- the transition state of the gas-phase ligand exchange RhHCl2 + SiH4 → RhH2Cl + SiH3Cl, triplet path: ωB97X-D3(BJ) d(Rh–Cl) of the breaking bond 2.42 Å, MBO of the breaking Rh–Cl bond 0.56, d(Si–H) of the breaking bond 1.70 Å, MBO of the breaking Si–H bond 0.49, bond-forming Rh···H distance 1.77 Å, Mayer bond order of the developing rhodium–hydrogen bond 0.43